Computed values

| Compound | Case | Functional | Remark | Harmonic frequency [cm⁻¹] |
|---|---|---|---|---|
| alpha-cristobalite SiO2 (101) surface carrying 4.9 × 10¹⁴ single silanols/cm² | band of the O-H stretch of OH bonded to Hf (one mode per cell) at the reacting site after the step Hf-O-H* + AlMe3 → Hf-O-AlMe2* + CH4 (earlier: HfCl4 binds at O-H and loses Cl as HCl, then H2O replaces the grafted group's Cl with OH, releasing HCl (three times)), simulation cell of 1.6 nm² | DFT-PBEsol | such values missed their lab check in r2SCAN+rVV10; the product may have lower forms | 3764 |